Calculated properties

electron-impact dissociative attachment of Zr(O)H2 gas forming Zr(O)H and H⁻ was studied in PBE0-D3(BJ)//ωB97X-D3(BJ) (remark: not checked against measurements), where its 0 K thermochemical threshold energy equals 2.25 eV.
cyclo[C(CHCH2)CHCHCHCH]* + O* → cyclo[C(CHCH)CHCHCHCH]* + OH* on Rh(211) was studied in harmonic transition-state theory on rev-vdW-DF2 (remark: this method missed its lab check on barriers), where its log10 of the forward reaction rate per site in s⁻¹ at unit coverages and 200 °C equals 2.2, its log10 of the forward reaction rate per site in s⁻¹ at unit coverages and 300 °C equals 4.0, its log10 of the forward reaction rate per site in s⁻¹ at unit coverages and 400 °C equals 5.3 and its base-10 logarithm of the per-site reverse rate constant in s⁻¹ at 300 °C and unit coverages equals 5.1.